Compound  System  Theory  Remark  Site-averaged silicon effective coordination number  Average length of the bonds formed by silicon [Å]  Average q_Bader(Si) [e]  Mean bond-vector change far from the dopant atoms [Å]
unsupported (-111) nanosheet comprising 6 cationic layers of m-Hf₀.₅Zr₀.₅O₂ (P21/c)  Hf and Zr in alternate planes, bare, doped with 1 Si for Hf per 44 Å² cell, dopants in the outermost cation layer  r²SCAN+rVV10  not checked against measurements  4.0  1.643  3.20  0.01
free-standing ZrO₂ slab (parent phase: tetragonal P42/nmc, orientation: (101), cation layers: 6)  indexed on a 3.6 × 3.6 × 5.2 Å cell, bare, doped with 1 Si for Zr per 45 Å² cell, dopants in the second cation layer  r²SCAN+rVV10  not checked against measurements  4.0  1.679  3.20  0.04